Calculated properties

Formula & Case & Theory & Remark & Surface segregation energy of a substitutional solute from bulk NiSi$_{2}$ onto the NiSi$_{2}$ fracture surface (< 0 when bound) [eV] \\
\hline
substitutional Sb at a Si site of the coincidence interface joining Si-terminated NiSi$_{2}$(111) to N-terminated TiN(111) & 0.88 nm² of interface per solute atom, surface cell ratio 7:12, relative rotation 10.9°, residual TiN strain -2.8% / -2.8% & r²SCAN & not checked against measurements; an idealized interface, with no sites tried inside the TiN; the fracture surfaces are metastable; the conductor would break within itself first & -3.40 \\